crystal, case, theory, remark, result
reaction Ru(PhEt)(chd)* → Ru(PhEt)* + chd* on Ru(10-15), "PhEt: ethylbenzene, chd: 1,3-cyclohexadiene", harmonic transition-state theory on optB88-vdW//rev-vdW-DF2, the same calculation in rev-vdW-DF2 missed its lab check on barriers; a bond is so stretched that an adsorbate may be little more than its pieces, lg(k_fwd/s⁻¹) at 200 °C 7.7; lg(k_fwd/s⁻¹) at 300 °C 8.7; lg(k_fwd/s⁻¹) at 400 °C 9.4
Mo(CH2CHCH2)3(CH2CHCH)* dissociation into Mo(CH2CHCH2)3* and CH2CHCH* on Mo(110), -, harmonic transition-state theory on optB88-vdW//rev-vdW-DF2, "the same calculation in rev-vdW-DF2 missed its lab check on barriers; the barrier may be far too high, as the path may not begin at the reactant's lowest pose; only an estimate, as no saddle converged", "lg(k_fwd/s⁻¹) at 200 °C -0.7; lg(k_fwd/s⁻¹) at 300 °C 2.1; lg(k_fwd/s⁻¹) at 400 °C 4.0; common logarithm of the rate constant of the back reaction in s⁻¹ per site, at 300 °C and unit coverages -2.0"